Simulation summary

Crystal	System	Theory	Remark	Arrhenius activation energy of the surface reaction starting from the adsorbed state at 250 °C [eV]	log10(k/s⁻¹) from the adsorbed state at 250 °C	log10(k$_{rev}$/s⁻¹) at 250 °C	lg of the reactive collision probability at the surface at 250 °C
a-HfO$_{2}$ with a surface OH coverage of 6.7 per nm²	reaction O-H* + ZnEt2 → O-ZnEt* + C2H6 (ZnEt2 = diethylzinc) at a full inhibitor layer of butanethiol (bound by BuSH + OH* → C4H9S* + H2O; 3.3 per nm²), 1.19 nm² cell, gas at 10 Pa	transition-state theory on rev-vdW-DF2//r2SCAN+rVV10	not checked against measurements; one patch of a glass that a learned potential made; with estimated vibrations	0.37	9.6	0.3	-4.6